RPBE predicts that Al diffusion along the coincidence interface of Rh(111) with O-terminated α-quartz SiO2(0001) (matched at 13:4 surface cells, rotated by 13.9°, SiO2 strained by -1.5% and -1.5%) (remark: the same calculation in r2SCAN missed its lab check; an idealized interface; metastable, as the host can rebuild around the defect) has a relative energy of the Al interstitial or interstitialcy, referenced to the most stable Al state there of 0.99 eV.